First-principles data

Q: What does r²SCAN+rVV10 give for a surface O atom (bonded to Si, and to Mo of the adsorbate; accepting an H bond from O; 1.0 Å below the adsorbate-free surface's top heavy atom) beside the adsorbed product of the step O-H* + (O)2MoCl3* → (O)3MoCl2* + HCl (earlier: MoCl5 binds at O-H and loses Cl as HCl, then the grafted group loses Cl as HCl to another O-H) on amorphous SiO2 with a surface OH density of 4.1 nm⁻² (adsorbed at an areal density of 0.69/nm²) (remark: one small patch, and a learned potential made the glass; the surface is metastable, as it has a lower form; the product may have lower forms)?
A: The interatomic distance between bonded O and Si atoms is 1.62 Å, the surface–adsorbate O–Mo bond length is 2.07 Å and the acceptor···H separation in the H bond accepted from O–H is 2.00 Å.